Computed values

PBEsol+DMFT run on CrNi2In [Pm-3m] finished: calculated bandgap = 0.00 eV
r2SCAN+D3(BJ)-ATM run on IrSr2 [I4/mcm, tetragonal] finished: formation energy per atom = -0.11 eV per atom
r²SCAN run on MgHg2Zn3Te6 [Pmm2] finished: electron band mass = 0.09 m0
PBEsol run on BaPd2Sb2 [I4/mmm] finished: electronic DOS in a window of about ±0.2 eV centered on the Fermi energy = 0.409 states/eV per atom